Calculated properties

## rhombohedral Ir$_8$As$_8$Te$_3$Se$_5$ (No. 146)
r2SCAN+rVV10 results
rigidity modulus: 107 GPa
E: 265 GPa

## monoclinic Yb$_2$ScTaO$_6$ (No. 14)
r2SCAN meta-GGA results
compression modulus: 178 GPa

## YNi2Zn3 (P6/mmm), (10-10) surface, no spin
r2SCAN meta-GGA results
work function Φ: 4.04 eV

## orthorhombic CdInCl$_3$ (No. 62)
r2SCAN+rVV10 results
rigidity modulus: 11 GPa
E: 29 GPa

## TaCsTe3 (P63/mmc, #194)
r2SCAN+rVV10 results
net magnetization: 0.00 μB/atom

## trigonal Bi$_2$W$_4$Se$_5$S$_3$Br$_3$Cl$_3$ (No. 143), (0001) slab
r2SCAN meta-GGA results
γ$_{surf}$: 0.02 J/m2

## BeHgTe2 (I-42d, #122)
r2SCAN meta-GGA results
ΔE$_f$: -0.31 eV per atom

## K6NaLiSi8 (P213)
HSE06 hybrid DFT results
computed minimum direct band gap: 2.22 eV
crystal density: 1.67 g/cc
signed distance to the hull of all other phases (positive above): 5 meV/atom

## orthorhombic RbLiScHfO$_3$N (No. 51)
HSE06 hybrid DFT results
computed minimum direct band gap: 3.79 eV

## cubic PaAl$_3$ (No. 221)
r2SCAN meta-GGA results
degree of current spin polarization (negative when minority-spin dominated): 0.00 %
minimum plasma frequency over all directions: 5.94 eV
intraband plasma frequency maximised over crystal directions: 5.94 eV
ρλ product: 7.4 10⁻¹⁶ Ω m²
ρλ along the best axis: 7.4 10⁻¹⁶ Ω m²
worst-axis ρλ product: 7.4 10⁻¹⁶ Ω m²

## monoclinic RbSrBiF$_6$ (No. 8)
r2SCAN+U results
compression modulus: 54 GPa

## cubic Sr$_2$Ge (No. 225), (111) slab
r2SCAN meta-GGA results
ionization potential (IP): 2.45 eV

## orthorhombic Y$_2$ZnSe$_4$ (No. 62)
r2SCAN+rVV10 results
crystal density: 4.91 g/cc
signed distance to the hull of all other phases (positive above): 23 meV/atom
cohesive energy: 4.80 eV per atom

## TiW2N4 (Pmma)
r2SCAN meta-GGA results
net magnetization: 0.00 μB/atom

## cubic Li$_3$YAu$_{12}$ (No. 229)
r2SCAN meta-GGA results
volume: 17.3 A^3/atom

## double perovskite Ba2YBiO6 (Fm-3m)
r2SCAN meta-GGA results
ΔE$_f$: -2.67 eV per atom